Computed values

the reaction MoI* → Mo* + I* on Mo/Si-terminated tetragonal MoSi2(110) | optB88-vdW//rev-vdW-DF2 (remark: the same calculation in rev-vdW-DF2 missed its lab check) | activation barrier relative to the adsorbed reactant 0.69 eV
a single In adatom at a close-packed step of Al(100) | transition-state theory on RPBE with r2SCAN+rVV10's prefactor (remark: the same calculation in r2SCAN+rVV10 missed its lab check on barriers) | downhill hop rate across the step edge, per path, 25 °C 120000 s⁻¹ | downhill hop rate across the step edge, per path, 100 °C 3.4e+06 s⁻¹ | downhill hop rate across the step edge, per path, 250 °C 1.4e+08 s⁻¹ | downhill hop rate across the step edge, per path, 400 °C 1.1e+09 s⁻¹
B diffusion along the Σ3(112)[1-10] symmetric tilt GB in fcc Ir | r2SCAN meta-GGA (remark: this method missed its lab check) | energy of substitutional B relative to the lowest-energy B configuration there 0.97 eV | energy difference between interstitial B and the most stable state of B there 0.00 eV
bare InAs(110), C atom (in C2H6In; bonded to 3 H and In; one of 2 alike) of the adsorbed product of the step InMe3 → InMe2* + Me*, coverage 0.64 per nm² | HSE06 ΔSCF on r2SCAN+rVV10 geometries (remark: its lab check passed, but had no case like this; the product may have lower forms) | C 1s core-level binding energy (CLBE, from the surface's pre-adsorption vacuum level, aligned to one measured peak) 288.52 eV
amorphous In-Zn oxide (In:Zn = 1:5), random atom, defect-free | HSE06 ΔSCF on r2SCAN geometries (remark: not checked against measurements; a learned potential made the glass) | site-averaged O 1s CLS (48 sites, site BE minus mean O BE in the defect-free film) -0.09 eV | O 1s core-level shift (CLS) from the mean O 1s BE of the defect-free film, minimum across 48 sites -0.66 eV | highest of 48 site-resolved oxygen 1s binding-energy shifts, with the oxygen mean in the defect-free film taken as zero 0.68 eV | O 1s XPS BE shift variability between sites (1 SD, n = 48) 0.30 eV | average O 1s BE shift for the 6 sites with 2 In and 2 Zn nearest neighbors (vs. the O mean in the defect-free film) -0.18 eV | average O 1s BE shift for the 4 sites with 1 In and 2 Zn nearest neighbors (vs. the O mean in the defect-free film) -0.41 eV
bare (010) β-Ga2O3, C atom (in C4H10Ga; bonded to 3 H and C; 2.4 Å above the adsorbate-free surface's top heavy atom) of reacted GaEt3 (split into C4H10Ga (on O) and C2H5 (on Ga)), θ = 0.73 nm⁻² | PBEsol ΔSCF on r2SCAN+rVV10 geometries (remark: not checked against measurements; the surface is metastable, as it has a lower form; other products may be lower) | C 1s core-level shift with respect to C bound to 3 H and one C in gas-phase triethylgallium -0.26 eV
TiN(001)/monoclinic HfO2(010)/TiN(001) capacitor with excess oxygen (7.5 atoms/nm²), O atom (bonded to 1 H at 1.01 Å, 1 Ti at 2.05 Å and 2 Hf at 2.33 to 2.34 Å; bonded to the added H; 2.2 Å into the monoclinic HfO2(010) from the electrode's outer plane) at H on O's site (2.0 Å into the monoclinic HfO2(010) from the electrode's outer plane) in a stack | r2SCAN ΔSCF (remark: atoms' shifts narrowly missed their lab check; one small model of the interface; includes a wider rearrangement of the stack; atoms move off their sites) | O 1s CLS vs. the same atom with the defect absent 1.47 eV
near-interface O vacancy in the Al-doped HfO2/SiO2/Si(001) gate stack, 0.8 Å into the amorphous SiO2 from interface 2, the first interface of SiO2 with HfO2, total charge 0, reaction: Si-Si + H2 → Si-H + H-Si | HSE06 hybrid DFT (remark: one path at one site in one model; an end point may not be fully relaxed; may include a change elsewhere in the stack; more than one step, with one saddle converged; the path dips below its end; not checked against measurements) | reverse reaction barrier 2.83 eV